At the HSE06 hybrid DFT level, BSi2P in I-42d (at 4 GPa) (remark: without LO-TO splitting) shows a highest optical phonon frequency at Γ of 808 1/cm.
According to HSE12+SOC, ScTe in P-6m2, No. 187 has a computed band gap of 0.00 eV.
At the PET-OMat-S (machine-learned potential) level, AgCuHgSiTe4 in I-4, No. 82 shows a C44 of 24.12 GPa, a Poisson's ratio (Hill) of 0.328, a longitudinal wave velocity of the polycrystalline aggregate of 3.224 km s⁻¹, a transverse elastic wave velocity in the polycrystal of 1.631 km s⁻¹ and a Debye temperature (elastic) of 174.1 K.
According to DFT-LDA, ordered Ga0.6Al0.4As0.8Sb0.2 in Cm, No. 8 (remark: doubtful: it includes the strain energy of another functional's geometry) has a heat of formation of -0.31 eV atom⁻¹.
According to r2SCAN meta-GGA, Sc2HfPd in P4/mmm has a computed band gap of 0.00 eV.
According to HSE06 hybrid DFT, SnGe4C in Imm2, No. 44 (at 3 GPa) has an average volume per atom of 19.8 Å³/atom.
At the GGA-PBEsol level, TiAg2Sb in P4/mmm shows a direction-averaged ρλ of 14.87 10⁻¹⁶ Ω m², a basal-plane resistivity scaling figure of merit (ρ0λ) of 11.54 10⁻¹⁶ Ω m², a bulk resistivity × MFP, c direction of 35.23 10⁻¹⁶ Ω m², a Poisson's ratio (Hill) of 0.328, a longitudinal wave velocity of the polycrystalline aggregate of 4.412 km s⁻¹ and a transverse elastic wave velocity in the polycrystal of 2.235 km s⁻¹.
According to r²SCAN+D3(BJ), CuRhF4 in Cmmm, No. 65 has an average DOS within approximately ±0.2 eV of the Fermi level of 0.293 states/eV per atom and a highest spin moment of any atom of 0.485 μB.
At the EAM (force field) level, MoAg3 in Pmmm (remark: doubtful: it relaxed to a cell whose proportions differ from the given one's by over 8%) shows a G_VRH of 32.02 GPa, a polycrystalline Young's modulus (Hill) of 87.55 GPa, a Poisson's ratio (Hill) of 0.367, a longitudinal wave velocity of the polycrystalline aggregate of 3.890 km s⁻¹, a transverse elastic wave velocity in the polycrystal of 1.782 km s⁻¹ and a Debye temperature (elastic) of 231.3 K.
At the HSE06 hybrid DFT level, Y2Ni2Te in P-6m2 (-2% biaxial strain in the (0001) plane) shows an average DOS within approximately ±0.2 eV of the Fermi level of 0.737 states/eV per atom, an E_strain of 5.210 meV/atom and an average in-plane stress (σxx + σyy)/2 (tensile > 0) of -1.859 GPa.
According to PET-OMat-S+D3(BJ) (machine-learned potential), L-Mg2NF has an orientation-averaged phonon thermal conductivity at room temperature of 13.64 W/m·K, a phonon thermal conductivity κph in the plane normal to c at room temperature of 15.37 W/m·K, a c-axis phonon thermal conductivity κph at room temperature of 10.17 W/m·K and an average κL at room temperature (isotopically pure) of 13.90 W/m·K.
According to GGA-PBEsol, PdPtTe10 in P-1, No. 2 has a longitudinal wave velocity of the polycrystalline aggregate of 3.098 km s⁻¹, a transverse elastic wave velocity in the polycrystal of 1.620 km s⁻¹ and a Debye temperature (elastic) of 177.7 K.
At the MS1 level, Zr3Pd4As4 in I-42m, No. 121 shows a conduction-band effective mass of 0.40 mₑ.
At the WC level, LaAgAlIn in F-43m, No. 216 (remark: doubtful: it includes the strain energy of another functional's geometry) shows a heat of formation of -0.29 eV atom⁻¹.
According to HSE06 hybrid DFT, NaIn2GaI4 in P2/m, No. 10 (-1.5% uniaxial strain along [001]) has a computed band gap of 1.89 eV.
According to r2SCAN meta-GGA, A15 V3Ga (-1.5% biaxial strain in the (001) plane) has a lowest optical-branch frequency at the BZ center (negative for an imaginary mode) of 80.52 1/cm.
At the GFN1-xTB (tight binding) level, r-BN in R3m, No. 160 (+2% biaxial strain in the (0001) plane) shows an E_strain of 23.42 meV/atom and an average in-plane stress (σxx + σyy)/2 (tensile > 0) of 19.41 GPa.
According to rVV10, Hg2PI2 in P-1, No. 2 has a transverse elastic wave velocity in the polycrystal of 1.135 km s⁻¹ and a Debye temperature (elastic) of 117.4 K.
At the GGA-PBEsol level, MgIn2SiN4 in I-42m, No. 121 shows an average volume per atom of 12.9 Å³/atom.
According to HSE06 hybrid DFT, InAl2BAs4 in P3m1, No. 156 (on the lattice of InAl2BP4) has a computed lowest direct bandgap of 0.217 eV.
According to r2SCAN meta-GGA, Al2BAs3 in P3m1 (remark: without LO-TO splitting) has a highest optical phonon frequency at Γ of 635 1/cm.
According to HSE06 hybrid DFT, VAu in P4/nmm, No. 129 has a net spin moment of 0.59 μB/atom.
At the GAM level, ordered In0.5Ga0.5As0.75Sb0.25 in P3m1, No. 156 (at 1.5 GPa) shows an average volume per atom of 28.7 Å³/atom.
As measured, unstrained SiO2 (α-quartz, P3121) has a band gap of 8.9 eV. According to optB88-vdW, beta-cristobalite SiO2 in I-42d, No. 122 (+1% uniaxial strain along [110]) has a computed band gap of 6.15 eV.